At the an index that was given by hand level, WFeN2 [P63/mmc] (gap: HSE06) (remark: with an index that was given by hand) shows a best focus (BF) difference between two pitches on the photomask of 7.9 nm, a layer thickness d (OD = 3, λ = 193 nm) of 50 nm, a contrast for dense lines and spaces on the mask of 93.8 %, a refractive index n of the film at 193 nm of 1.60 and an imaginary refractive index k of the film at 193 nm of 2.15.